DFT results

DFT-HSE06 run on hexagonal lanthanum(III) oxide (P-3m1), vacancy–aluminum complex (V_O–Al_La), charge -1, spin 1/2, on the O site with 4 La at a mean 2.39 Å, about Cs symmetry, nucleus: La with 7 O at 2.33 to 2.73 Å, 3.85 Å from the atom with the most spin, mean of 2 alike (remark: hardly checked against measurements for such a metal; the orbital term is left out, and may be large; the isotropic part lacks core polarization) finished: smallest-magnitude principal value of the HFC tensor A(¹³⁹La) = 15.2 MHz, ¹³⁹La A-tensor principal component (intermediate in magnitude) = 16.3 MHz, ¹³⁹La A-tensor principal component (largest in magnitude) = 16.4 MHz